| Formula | Symmetry | System | Theory | Remark | Result | expt. |
|---|---|---|---|---|---|---|
| BaIrRhCu | R3m | (11-20) surface, 6.5 Å film | PBEsol | - | density of states within about 0.2 eV of the Fermi level 0.970 states/eV per atom; largest spin moment on one atom 0.000 μB | - |
| Ba3NiO4 | R-3c | Rh substituting for Ni, 1 in 4 | r2SCAN | - | net spin moment of the cell 7 μB; largest spin moment on one atom 1.401 μB | - |
| IrLa3Ni2Sn3(10-10) slab | #189 | 6.4 Å thin film | PBEsol | - | density of states within about 0.2 eV of the Fermi level 0.819 states/eV per atom | - |
| AuMg5Zn2 | #140 | - | r2SCAN+SOC | - | density of states within about 0.4 eV of the Fermi level 0.282 states/eV per atom | - |
| LiSe2Tl(110) slab | #122 | 8.4 Å thin film | PBEsol | - | electron affinity 4.68 eV | - |
| FeGe2Y | #166 | - | PBEsol | not the ground state | density of states within about 0.4 eV of the Fermi level 0.744 states/eV per atom; spin polarisation near the Fermi level -11.65 %; largest spin moment on one atom 0.553 μB | - |
| Au5Ta(100) slab | #12 | 6.0 Å thin film | r2SCAN+SOC | - | work function 4.49 eV | - |
| Pd4PtSe8 | #166 | neutral platinum monovacancy, simulation box of 52 atoms | r2SCAN | doubtful | density of states within about 0.4 eV of the Fermi level 0.362 states/eV per atom | - |
| MgO | Fm-3m | - | HSE06 | - | lattice constant a 4.199 Å | a = 4.21 Å (NaCl type, 273 K, regression of lattice parameter data, value at 0 C) |
| BiInPd2Sb | #12 | - | optB88-vdW | - | formation energy -0.26 eV per atom | - |
| HfTa3Mn8 | P3m1 | - | MACE-MPA-0 (machine-learned potential) | - | bulk modulus 206 GPa | - |
| Rh2O3(II)-type Fe2O3 | - | selenium substitutional on oxygen (site 1 of 2), 1 out of 24 | r2SCAN | - | calculated gap between filled and empty levels 0.000 eV | - |
| BaCa2Ga2Zn2(11-20) slab | #166 | 9.1 Å thin film | HSE06 | - | calculated band gap 0.00 eV | - |
| chalcopyrite GeSb2Zn | - | - | HISS | - | calculated widest gap near the Fermi level 0.923 eV; calculated gap between filled and empty levels 0.923 eV | - |
| BiCuMnSe3(010) slab | #11 | 3.9 Å thin film | PBEsol | not the ground state | ionization energy 4.85 eV | - |
| LaCrCl3F3 | Fmm2 | - | PBEsol | doubtful | electron effective mass 1.18 electron masses | - |